{"formula": "an O vacancy near the interface of amorphous La2O3 on amorphous HfO2", "case": "0.5 Å into the amorphous HfO2 from interface 1, total charge 0, reaction: the O vacancy + H2 → 2 H on its cations", "xc": "HSE", "remark": "one path at one site in one model; may include a change elsewhere in the stack; not checked against measurements", "energy of the final state relative to the neutral site alone and H2 in the gas [eV]": -1.72}